[SevenNet-0 (machine-learned potential)] Ta2MoCo9 (P4/mmm), Cu substituting for Co (site 3 of 4), 1 in 36: substitution energy = 0.67 eV
[r2SCAN+rVV10] Mn3Pd4Zn (#139), Ga replacing Zn (Ga_Zn), substituted fraction x = 1/4 (remark: doubtful: it includes the strain energy of another functional's geometry): substitution energy = -0.27 eV
[DFT-LDA] Ga2AlPSb2 (#1), Sn replacing P (Sn_P) (next to 3 Al and 1 Ga), substituted fraction x = 1/6 (remark: doubtful: it includes the strain energy of another functional's geometry): substitution energy = 1.37 eV
[DFT (PBEsol)] Sc2TiN3 (#139), P replacing N (P_N) (next to 5 Sc and 1 Ti), substituted fraction x = 1/15: substitution energy = 3.92 eV